Calculations on the band of the antisymmetric Si-C stretch of CH3 bonded to Si (mixed with the rock of CH3 bonded to Si; 2 modes per cell) at the reacting site after the step O-H* + SiMe3(NMe2) → O-SiMe3* + HNMe2 on hydroxylated monoclinic HfO2(001) (bridging OH density 7.6 nm⁻²) (cell area 1.1 nm²) with r2SCAN+rVV10 (remark: such values missed their lab check in r2SCAN+rVV10; the product may have lower forms) yield a harmonic wavenumber of the band's lowest mode of 678 cm-1 and a harmonic wavenumber of the band's highest mode of 686 cm-1.
With optB88-vdW//rev-vdW-DF2, we obtain for SiHCl3* → SiHCl2* + Cl* on Co-precovered Co/Si-terminated CoSi(100) (20.5 Co/nm²) (surface cell area 1.17 nm²) (remark: the same calculation in rev-vdW-DF2 missed its lab check on clean surfaces' barriers; it binds differently on the clean surface; further bonds break past the saddle) an energy of the transition state less that on the clean surface, both relative to the gas of 0.49 eV.
Calculations on the band of the C-C stretch of CH bonded to two C and Ru (mixed with the skeletal bend at CH bonded to two C and Ru; bend of CH bonded to two C and Ru; the lower in wavenumber of 2 such; one mode per cell) at the reacting site after the step Ru(chd)(CO)3 → Ru(chd)(CO)2* + CO (chd = 1,3-cyclohexadiene) on SiO2(101) (α-cristobalite, 4.9 single silanols/nm²) (cell area 1.6 nm²) with r2SCAN+rVV10 (remark: not checked against measurements; the product may have lower forms) yield an infrared intensity (per cell, field normal to the surface) of 3.3 km/mol.
With HSE06 on r2SCAN geometries, we obtain for an O atom (bonded to 2 Ga and 1 Zn; 3.45 Å from the defect) at interstitial H (charge +1; as a hydroxyl; nearest metals Ga at 2.6 Å, In at 2.7 Å, In at 2.7 Å, Zn at 3.2 Å and Ga at 3.2 Å) in a-InGaZnO (In:Ga:Zn = 2:3:1) (remark: such values missed their lab check; a learned potential made the glass; includes a lasting rearrangement of the glass) a quadrupole coupling C_Q of ¹⁷O of 5.95 MHz.
Calculations on the carbon recoil atom in SiC (P6_3mc, no. 186) (4H, one of the inequivalent sites, 4 bonds to Si, 192-atom cell, T = 0 K, recoil ~3° off [0001], 68° off the vector to a bonded neighbor, impact parameter b = 0.2 Å for Si lying 3.1 Å ahead, E_PKA = 97.2 eV, single run) with r2SCAN molecular dynamics yield a distance of the struck atom from its site (at 269.82 fs) of 2.89 Å and a distance of the struck atom from its site (at 405.03 fs) of 2.86 Å.
Calculations on the complex formed by a Cl-on-O substitution and a La-on-Al substitution in α-Al2O3 (charge 0, spin 1/2, about C1 symmetry, nucleus: La with 8 O at 2.16 to 2.81 Å and 1 Cl at 2.61 Å, part of the defect and with the most spin) with PBEsol on HSE06 geometries (remark: this charge is never the stable one; the isotropic part lacks core polarization) yield an isotropic ¹³⁹La hyperfine coupling a of 190 MHz and an axial ¹³⁹La hyperfine coupling b (A∥ = a + 2b) of 14.0 MHz.
With r2SCAN molecular dynamics, we obtain for the oxygen recoil atom in Si2N2O (sinoite-type, c < b < a setting, 2-coordinated by Si, 200-atom cell, T = 0 K, PKA aimed ~3° off a bond axis, towards the bonded neighbour, 3° from the closest bond direction, 84° from c, passing 0.1 Å from the Si atom 1.6 Å ahead, one run, E_PKA = 51.4 eV) (remark: the pseudopotentials are a few % off in the closest collision) a kinetic energy of the struck atom (at 2.72 fs) of 26.15 eV, a kinetic energy of the struck atom (at 3.69 fs) of 6.27 eV, a kinetic energy of the struck atom (at 5.53 fs) of 2.83 eV, a kinetic energy of the struck atom (at 8.25 fs) of 6.69 eV, a kinetic energy of the struck atom (at 12.44 fs) of 8.52 eV and a kinetic energy of the struck atom (at 18.46 fs) of 4.62 eV.
Calculations on Si on Pt's site at the intrinsic stacking fault on (111) in Pt (Fm-3m) with r²SCAN yield a Bader charge of Si (on the site nearest the fault plane) of 1.52 e.
Calculations on a Ga atom (bonded to 4 O; 3.52 Å from the defect) at an O vacancy holding one H (charge -1; as H on metal; the missing O was bonded to 3 Ga; nearest metals Ga at 1.8 Å, Ga at 1.8 Å, Ga at 2.0 Å, Ga at 3.3 Å and Ga at 3.6 Å) in amorphous In-Ga oxide (In:Ga = 1:5) with r²SCAN (remark: such values missed their lab check; a learned potential made the glass; metals trap two of the electrons, and in HSE06 such forms are almost never as stable as charge +1) yield a quadrupole coupling C_Q of ⁷¹Ga of -14.5 MHz and a field-gradient asymmetry η of 0.79.
With B3LYP-D4/C-PCM, we obtain for the aqueous Si(OSiH3)3-OH + NH3 reaction (Si–O cleavage, SiO2 cluster model) (associative attack at 1 molar etchant, with 3 more water molecules included explicitly) (remark: this method missed its lab check) a Gibbs energy rise at 25 °C (between the two points that set ωB97M-V's barrier) of 135.0 kJ/mol.
Calculations on SiH4 on the Si-terminated (111) facet of TiSi2 (C54 structure) after preadsorption of 1.7 C6H6 per nm² (surface cell area 1.82 nm²) with rev-vdW-DF2 (remark: a pose with a barely broken bond is lower; an adsorbed state may be short-lived) yield a net Bader charge on the adsorbate of -0.02 e, a work function change on adsorption of 0.02 eV and a highest harmonic wavenumber of the adsorbate of 2171 cm-1.
With PW6B95-D3(BJ)//ωB97X-D3(BJ), we obtain for the gas-phase protolysis Ru(Me-amd)2(CO)2 + HN(CH3)2 → Ru(N(CH3)2)(Me-amd)(CO)2 + HMe-amd (HMe-amd: N,N'-dimethylacetamidine, Me-amd: N,N'-dimethylacetamidinate) (remark: the same calculation in ωB97M-V missed its lab check on activation energies; the saddle lies below the separated products) an activation enthalpy at 298 K (from separated reactants, singlet path) of -24.1 kJ/mol.
Calculations on a lone Ge ad-atom on Rh(110) with GGA-PBEsol yield a distance to the nearest Rh atom (at the easiest hop's saddle) of 2.33 Å, a height above the clean surface's outermost atom (at the easiest hop's saddle) of 1.14 Å, a Bader charge (at the easiest hop's saddle) of 0.39 e and a magnitude of its Hirshfeld spin moment (at the easiest hop's saddle) of 0.00 μB.
Calculations on SiBr2(NH2)2 + NH3 → SiBr(NH2)3 + HBr (gas-phase protonolysis) with PW6B95-D3(BJ)//ωB97X-D3(BJ) (remark: the same calculation in ωB97M-V missed its lab check on activation energies; the saddle lies below the separated products; a lower saddle may exist) yield an activation enthalpy at 298 K (from separated reactants, singlet path) of -1.0 kJ/mol.
Calculations on an O atom (bonded to 3 Zr at 2.09 to 2.11 Å; 2.8 Å from the defect's centre; 4.7 Å into the monoclinic ZrO2(010) from the electrode's outer plane) at interstitial O (4.3 Å into the monoclinic ZrO2(010) from the electrode's outer plane) in a stack of (010)-oriented monoclinic ZrO2 between two (001)-oriented TiN electrodes with O added at an areal density of 5.5 nm⁻² with r²SCAN (remark: one small model of the interface; includes a wider rearrangement of the stack) yield a Bader charge of O (ground state) of -1.32 e and a gain of electrons on the atom with a core hole (in the bands within about 1 eV of the Fermi level) of 0.00.
Calculations on a free-standing (001) film of 6 cation layers cut from α-PbO2-type (Pbcn) GeO2 (indexed on a 4.3 × 5.3 × 4.8 Å cell, 2×1 cell, with 5 H2O taken up on each face per 46 Å² cell) with PBEsol on r2SCAN+rVV10 geometries (remark: not checked against measurements; some molecules are loosely bound and turn easily; sensitive to the arrangement of H) yield a magnitude of the difference between its faces' vacuum levels of 0.00 eV.
With HSE, we obtain for the complex formed by a Fe-on-Ga substitution and a Zn-on-Ga substitution in beta-Ga2O3 (C2/m, no. 12) (charge -1, spin 5/2, on the Ga site with 4 O at a mean 1.84 Å and the Ga site with 6 O at a mean 2.00 Å, about C1 symmetry, nucleus: O with 3 Ga at 1.85 to 2.09 Å and 1 Fe at 2.15 Å, 2.15 Å from the atom with the most spin) a principal ¹⁷O hyperfine value (smallest in size) of -6.60 MHz, a principal ¹⁷O hyperfine value (middle in size) of -6.81 MHz, a principal ¹⁷O hyperfine value (largest in size) of -14.5 MHz and a core-polarization part of the isotropic ¹⁷O hyperfine coupling of 1.69 MHz.
With HSE, we obtain for interstitial O near the interface of orthorhombic Hf0.5Zr0.5O2(100) on amorphous SiO2 (1.0 Å into the amorphous SiO2 from interface 2, bonded to 1 O at charge +2, bonded to 1 Hf + 1 Si at charge -2) (remark: one site in one model; includes a wider rearrangement of the stack; the defect moves or rebonds away from this site; its depth differs with its charge; this method missed its lab check; includes rebonding) a mass-weighted displacement ΔQ between the charge states (+2/-2) of 25.0 amu^½ Å.
Calculations on AlI3 adsorbed on the mixed aluminum/iridium-terminated (110) face of IrAl already covered with 2.9 PF3 species per square nanometer (surface cell area 1.02 nm²) with optB88-vdW//rev-vdW-DF2 (remark: the same calculation in rev-vdW-DF2 missed its lab check on clean surfaces; an adsorbed state may be short-lived) yield an adsorption energy (negative if bound) of -2.71 eV.
Calculations on Sc substituting for Ga at the 180° domain wall on (11-20) in wurtzite GaN (armchair inversion domain boundary, charge state 0, one defect per 114 Å² of wall area) with LDA on r2SCAN+rVV10 geometries (remark: not checked against measurements) yield a binding energy to the wall (positive if they attract) of 0.141 eV and a size of its energy difference between the two domains of 0.000 eV.
With GGA-PBEsol, we obtain for GB diffusion of S in fcc Ir, Σ9 (114)[1-10] symmetric tilt boundary (remark: the same calculation in r2SCAN missed its lab check) an activation energy including any defect formation (along [1-10]) of 0.86 eV, an activation energy including any defect formation (along [22-1]) of 3.31 eV, an activation energy in the easiest direction minus the bulk's of -2.16 eV and an activation energy in the easiest direction minus the bulk's, plus the segregation energy of -3.85 eV.
With HSE, we obtain for an As-on-Zr substitution in monoclinic ZrO2 (N↑ − N↓ equivalent to 0 μB at q = +1 and 1 μB at q = 0) (remark: one charge is never the lowest (negative U)) a transition level above valence band (+1/0) of 2.85 eV and a transition level below conduction band (+1/0) of 2.44 eV.
Calculations on gaseous V(SH)3 (name: tris(sulfanyl)vanadium) with binary-encounter-Bethe (BEB) theory on Hartree-Fock orbitals with an ωB97M-V threshold (remark: not checked against measurements; its ionization threshold is unsure) yield a total electron-impact ionization cross section at 10 eV of 0.0417 Å².
With ωB97M-V/SMD//B3LYP-D4, we obtain for the reaction in which HF cleaves the Ge–N bond of GeF3-NH2, a model fragment of an oxidised germanium nitride surface, in an aqueous medium (associative attack at 1 molar etchant, with 3 more water molecules included explicitly) (remark: this method missed its lab check) a gas-phase electronic part of the Gibbs energy barrier at 25 °C of 102.4 kJ/mol, a continuum solvation part of the Gibbs energy barrier at 25 °C of -3.5 kJ/mol, a zero-point part of the Gibbs energy barrier at 25 °C of -6.3 kJ/mol, a thermal enthalpy part of the Gibbs energy barrier at 25 °C of -1.4 kJ/mol and an entropic (-TΔS) part of the Gibbs energy barrier at 25 °C of 2.0 kJ/mol.